Simulation summary

Crystal  Case  Method  Remark  Result
S + Os system (two neutral atoms in free space)  lowest electronic state found, relative to the separate atoms  scalar-relativistic MP2  not checked against measurements  interaction energy (0.9 Å apart) 201.3 eV
Al + La system (two neutral atoms in free space)  lowest electronic state found, relative to the separate atoms  scalar-relativistic CCSD(T)  not checked against measurements  interaction energy (0.25 Å apart) 7734.4 eV; interaction energy (0.3 Å apart) 5147.0 eV; interaction energy (0.4 Å apart) 2460.8 eV; interaction energy (0.45 Å apart) 1776.4 eV; interaction energy (0.5 Å apart) 1324.7 eV; interaction energy (0.6 Å apart) 784.1 eV
Cr + Br system (two neutral atoms in free space)  lowest electronic state found, relative to the separate atoms  scalar-relativistic ωB97M-V  not checked against measurements  interaction energy (2 Å apart) -2.373 eV
Zn + Br system (two neutral atoms in free space)  lowest electronic state found, relative to the separate atoms  scalar-relativistic MP2  not checked against measurements  interaction energy (0.35 Å apart) 4623.0 eV; interaction energy (0.4 Å apart) 3197.6 eV; interaction energy (0.45 Å apart) 2300.7 eV; interaction energy (0.5 Å apart) 1678.2 eV; interaction energy (0.6 Å apart) 939.6 eV; interaction energy (0.7 Å apart) 545.3 eV
V + Cd system (two neutral atoms in free space)  lowest electronic state found, relative to the separate atoms  scalar-relativistic r2SCAN  not checked against measurements  interaction energy (0.6 Å apart) 1023.6 eV; interaction energy (0.7 Å apart) 576.1 eV; interaction energy (0.8 Å apart) 342.6 eV; interaction energy (0.9 Å apart) 214.2 eV
Ag + Hg system (two neutral atoms in free space)  lowest electronic state found, relative to the separate atoms  scalar-relativistic MP2  not checked against measurements; less sure, as one determinant describes the pair poorly  interaction energy (1 Å apart) 312.7 eV
Cd + Xe system (two neutral atoms in free space)  lowest electronic state found, relative to the separate atoms  scalar-relativistic Hartree-Fock  not checked against measurements  interaction energy (0.8 Å apart) 750.9 eV; interaction energy (0.9 Å apart) 483.3 eV; interaction energy (1 Å apart) 308.0 eV; interaction energy (1.1 Å apart) 198.3 eV; interaction energy (1.2 Å apart) 130.2 eV; interaction energy (1.3 Å apart) 87.53 eV
Mn + Sr system (two neutral atoms in free space)  lowest electronic state found, relative to the separate atoms  scalar-relativistic MP2  not checked against measurements  interaction energy (0.8 Å apart) 305.3 eV; interaction energy (0.9 Å apart) 180.8 eV; interaction energy (1 Å apart) 111.2 eV; interaction energy (1.1 Å apart) 69.00 eV; interaction energy (1.2 Å apart) 42.73 eV; interaction energy (1.5 Å apart) 10.87 eV
N + Pd system (two neutral atoms in free space)  lowest electronic state found, relative to the separate atoms  scalar-relativistic MP2  not checked against measurements  interaction energy (0.15 Å apart) 10556.3 eV; interaction energy (0.2 Å apart) 6191.8 eV; interaction energy (0.25 Å apart) 3873.0 eV; interaction energy (0.3 Å apart) 2526.5 eV; interaction energy (0.35 Å apart) 1719.1 eV; interaction energy (0.4 Å apart) 1217.2 eV
Be + Ti system (two neutral atoms in free space)  lowest electronic state found, relative to the separate atoms  scalar-relativistic Hartree-Fock  not checked against measurements  interaction energy (0.07 Å apart) 11176.6 eV; interaction energy (0.1 Å apart) 6611.2 eV; interaction energy (0.125 Å apart) 4660.2 eV; interaction energy (0.15 Å apart) 3457.6 eV; interaction energy (0.2 Å apart) 2078.5 eV; interaction energy (0.25 Å apart) 1327.0 eV
an isolated pair of neutral K and Br atoms  lowest electronic state found, relative to the separate atoms  scalar-relativistic LDA  not checked against measurements  interaction energy (0.2 Å apart) 12055.6 eV; interaction energy (0.25 Å apart) 7356.6 eV; interaction energy (0.3 Å apart) 4786.2 eV; interaction energy (0.35 Å apart) 3298.4 eV; interaction energy (0.4 Å apart) 2375.8 eV; interaction energy (0.45 Å apart) 1717.1 eV
He + Br system (two neutral atoms in free space)  lowest electronic state found, relative to the separate atoms  scalar-relativistic CCSD(T)  not checked against measurements  interaction energy (2.2 Å apart) 0.261 eV; interaction energy (2.4 Å apart) 0.115 eV; interaction energy (2.6 Å apart) 0.045 eV; interaction energy (2.8 Å apart) 0.013 eV